Simulation summary

atomic Cu adsorbed on Al-terminated θ-CuAl2(001) precovered with 15.7 Al per nm², surface cell area 1.46 nm² by rev-vdW-DF2 (remark: the surface itself rearranges; an adsorbed state may be short-lived) -> shortest bond from adsorbate Cu to surface Al 2.51 Å